Computed values

Crystal, Symmetry, Method, Remark, Result
orthorhombic Y4Cu3Au, Pmm2, r2SCAN, -, average atomic basin volume of yttrium from Bader analysis 17.4 Å3; average atomic basin volume of copper from Bader analysis 25.4 Å3; average atomic basin volume of gold from Bader analysis 31.6 Å3
triclinic KCuAuBr6, P1, HSE06, -, calculated band-gap energy 1.86 eV
tetragonal ordered BaZnGe0.5Si0.5, P4mm, r2SCAN, -, "free-carrier plasma frequency 2.39 eV; vF,rms 7.18 ×10⁵ m/s; λ × ρ0 64.1 ×10⁻¹⁶ Ω m²; lowest Drude plasma frequency 0.63 eV; plasma frequency along the direction where it is highest 2.90 eV; ρ0λ along the best axis 44.0 ×10⁻¹⁶ Ω m²"
Ti2AgAl3, R-3m, r2SCAN, -, molecular-field ordering temperature 337 K; θCW 337 K; magnon bandwidth 306 meV
orthorhombic Ba3WO5Br2, Cmcm, r2SCAN shifted to the HSE06 gap, -, direct absorption onset at α = 1 μm⁻¹ 5.57 eV; calculated blueshift of the absorption onset from the bandgap 0.40 eV; direct absorption onset at α = 10 μm⁻¹ 5.71 eV; direct-transition absorption coefficient α(589 nm) 0.00 per μm; ideal PCE at 0.5 μm absorber thickness (direct transitions only) 0.0 %
rhombohedral Sr3Pd8Ag, R3m, r2SCAN, -, average atomic basin volume of strontium from Bader analysis 17.2 Å3; average atomic basin volume of palladium from Bader analysis 20.0 Å3; average atomic basin volume of silver from Bader analysis 20.5 Å3
monoclinic La2ScZrP4, P2/m, r2SCAN, -, bulk modulus 96 GPa
Rb2Sn2Te3, C2/c, r2SCAN+rVV10, -, volume 39.3 Å3/atom
triclinic C8H6BrIN2O3, P-1, r2SCAN+rVV10, -, energy separation between the two highest valence bands 0.03 eV
tetragonal Sc2ZrInB, P4/mmm, r2SCAN, "metallic, and in good metals electrons carry most of the heat", B/G 1.22; speed of sound (longitudinal) 6.27 km/s; transverse acoustic velocity 3.92 km/s; average acoustic velocity 4.32 km/s; Debye temperature 472 K; minimum lattice thermal conductivity κ_min 1.1 W/m-K
trigonal ScNi8In3, P3m1, r2SCAN, -, "free-carrier plasma frequency 3.13 eV; vF,rms 2.55 ×10⁵ m/s; λ × ρ0 14.6 ×10⁻¹⁶ Ω m²; lowest Drude plasma frequency 2.87 eV; plasma frequency along the direction where it is highest 3.59 eV; ρ0λ along the best axis 12.0 ×10⁻¹⁶ Ω m²"
TaCoB4, P6/mmm, r2SCAN, -, shear modulus μ 166 GPa; modulus of elasticity 420 GPa; Poisson's ratio ν 0.27; volumetric mass density 9.68 g cm⁻³; hydrostatic bulk modulus 286 GPa; universal elastic anisotropy index 0.82
triclinic Ag7CoF12, P-1, r2SCAN+U, -, electron effective mass mn* (density of states) 2.7 m_e; effective density of states in the conduction band at 300 K 1.1e+20 cm⁻³; energy of the next same-spin conduction band above the lowest conduction band 0.00 eV; E_CBM(opposite spin) − E_CBM 0.51 eV; hole eff. mass 4.0 m_e; DOS effective mass m*_DOS (holes) 6.1 m_e
orthorhombic Mg5Pd6As, Cmmm, r2SCAN, -, g(EF) 0.36 per eV per atom
Ba2Pd, Pnnm, r2SCAN, -, heat of formation -0.45 eV/atom
trigonal Cs3AcU2S9, P-3m1, r2SCAN shifted to the HSE06 gap+SOC, -, refractive index perpendicular to the c axis at 589 nm 2.65; refractive index n in the crystallographic c direction at λ = 589 nm 2.90